- VMo2S6, ultrathin sheet, on the lattice of VSn2S6: PBE net magnetization 0.11 μB/atom
- Ba2FeNbO6 in I4/mmm: HSE06 net magnetization 0.50 μB/atom
- Li2CrO2F in C2/m: r2SCAN net magnetization 0.00 μB/atom
- Co2NBr in P3m1: LDA (remark: doubtful) net magnetization 0.31 μB/atom